DFT results

* cubic gallium(III) antimonide (GaSb) (F$\bar{4}$3m), C substituting for Sb at the Sb core of a 90° Shockley partial, Burgers vector 1/6⟨112⟩, line along ⟨110⟩, glide plane (111), core structure: glide set, with the double-period reconstruction, one defect per 17.3 Å of line: r²SCAN nearest-neighbor distance of C at the dislocation core, charge state -1 2.02 Å, Löwdin atomic charge of C at the dislocation core (defect charge state -1) -0.74 e, lowest-energy site to core center distance (q = -1) 4.9 Å, percentage excess in Voronoi volume, in the pristine core, at its preferred site in charge state -1 -5.3 %
* hexagonal aluminium nitride (AlN) (P6$_{3}$mc), interstitial C at the threading mixed (a+c) dislocation, b = 1/3⟨11-23⟩, line direction [0001], slip plane (1$\bar{1}$00), lowest-energy core found, one defect every 10.0 Å along the line: r²SCAN nearest-neighbor distance of C at the dislocation core, charge state 0 1.56 Å, Löwdin atomic charge of C at the dislocation core (defect charge state 0) -0.41 e, lowest-energy site to core center distance (q = 0) 3.0 Å, percentage excess in Voronoi volume, in the pristine core, at its preferred site in charge state 0 -0.8 %